MoS<sub>2</sub>, sheet, -1.6% uniaxial strain in its plane, at right angles to a shortest lattice vector; HSE06@PBE; theoretical band gap E<sub>g</sub> 2.5 eV
ZnO, +3% biaxial strain in the (11-20) plane, other dimensions held; HSE06@PBE; theoretical band gap E<sub>g</sub> 2.2 eV; vs lab value: unstrained ZnO (P63mc): band gap = 3.2 eV (bulk)
orthorhombic Ba<sub>2</sub>TiSnO<sub>6</sub> (Pmm2, no. 25), at 3 GPa; GGA-PBE; theoretical band gap E<sub>g</sub> 1.9 eV
tetragonal In<sub>6</sub>P<sub>3</sub>As<sub>2</sub>Sb (P-4m2, no. 115), at 8 GPa; HSE; theoretical band gap E<sub>g</sub> 1.2 eV
triclinic Hf<sub>2</sub>ZrGe<sub>3</sub>N<sub>8</sub> (P1, no. 1); GGA-PBEsol; theoretical band gap E<sub>g</sub> 2.2 eV
10H-ZnS (P6<sub>3</sub>mc, no. 186), -1.5% uniaxial strain along [11-20], other dimensions held; PBE0@PBE; theoretical band gap E<sub>g</sub> 4.1 eV; vs lab value: unstrained ZnS (zincblende, F-43m): band gap = 3.7 eV (300 K)
tetragonal Na<sub>2</sub>Mg<sub>2</sub>CS (P4mm, no. 99); HSE06@PBE; theoretical band gap E<sub>g</sub> 1.4 eV
Ta2WCN2 (#38); r2SCAN+rVV10; theoretical band gap E<sub>g</sub> 0.0 eV